First-principles data

| compound | symmetry | method | remark | energy of mixing from GeSi2N4 and HfSi2N4 in the Cc structure [meV/atom] |
|---|---|---|---|---|
| HfGeSi4N8 | #1 | PBE | doubtful: it includes the strain energy of another functional's geometry | 64.32 |